DFT results

| crystal | case | theory | remark | result |
|---|---|---|---|---|
| an isolated pair of neutral Te and Ta atoms | lowest electronic state found, classical scattering by the repulsive part of the potential, by centre-of-mass energy | scalar-relativistic MP2 | not checked against measurements | transport cross section at 100 eV 5.70 Å² |
| pair of neutral Se and Sn atoms in vacuum | lowest electronic state found, classical scattering, repulsive part of the potential, vs. center-of-mass energy | scalar-relativistic r2SCAN | not checked against measurements | transport cross section at 100 eV 4.76 Å²; transport cross section at 300 eV 3.04 Å²; transport cross section at 1000 eV 1.71 Å²; transport cross section at 3000 eV 0.893 Å² |